First-principles data

1. C32H34 (P-1): r2SCAN+rVV10 average partial charge on carbon by Bader partitioning -0.02 e, average partial charge on hydrogen by Bader partitioning 0.02 e
2. PdThTe<sub>2</sub> (P3m1, no. 156): r2SCAN+rVV10 heat of formation -1.08 eV/atom
3. MnPd<sub>4</sub>Au<sub>3</sub> (I4/mmm, no. 139): r2SCAN interband ε<sub>2</sub> averaged over 800–2500 nm 34
4. Ti<sub>2</sub>VAl<sub>2</sub> (Amm2, no. 38): r2SCAN net magnetization 0.00 Bohr magnetons per atom
5. Sr<sub>2</sub>LaTe<sub>3</sub> (P-3m1, no. 164): r2SCAN+rVV10 resistivity–mean free path product along the worst axis 154 ×10⁻¹⁶ Ω m²
6. beta-ThCl<sub>4</sub>: r2SCAN+rVV10 unsigned quadrupole coupling constant (QCC) of Cl 10.9 MHz, maximum chlorine nuclear quadrupole resonance (NQR) frequency 5.45 MHz
7. LaRhPdSn<sub>2</sub> (P4/nmm, no. 129): r2SCAN R(450 nm) 40 %, R(550 nm) 53 %, R(633 nm) 55 %, R(650 nm) 55 %
8. La2N2S (C2/c): HSE06 calculated smallest valence-to-conduction band separation at the same k-point 1.37 eV, calculated band gap with SOC 1.26 eV
9. Bi4SiTe7 (P-3m1): HSE06 calculated smallest valence-to-conduction band separation at the same k-point 0.92 eV, calculated band gap with SOC 0.00 eV
10. NiCoGeO<sub>4</sub> (P4<sub>1</sub>22, no. 91): r2SCAN+U Ge 4p orbital occupancy per atom 0.9, DOS-weighted average of E − E<sub>VBM</sub> over occupied Ge 4p states -5.72 eV, O 2p orbital occupancy per atom 5.1, DOS-weighted average of E − E<sub>VBM</sub> over occupied O 2p states -3.82 eV
11. Hf5Mn4Co (P4/mmm): r2SCAN Drude plasma frequency 3.32 eV, RMS Fermi velocity 2.91 ×10⁵ m/s, ρλ 15.0 ×10⁻¹⁶ Ω m², lowest plasma frequency ω<sub>p</sub> 2.21 eV, maximum Drude plasma frequency 3.75 eV, resistivity scaling figure of merit ρλ for the best axis 11.7 ×10⁻¹⁶ Ω m²
12. Ba<sub>4</sub>Mg<sub>3</sub>In (P4/mmm, no. 123): r2SCAN R(450 nm) 54 %, R(550 nm) 57 %, R(633 nm) 52 %, R(650 nm) 51 %